Crystal	Symmetry	Theory	Remark	ΔE_mix vs. Fm-3m MgSe and Fm-3m MgTe [meV per atom]
Mg4Te3Se	Pm-3m	M06-SX	doubtful: it includes the strain energy of another functional's geometry	41.82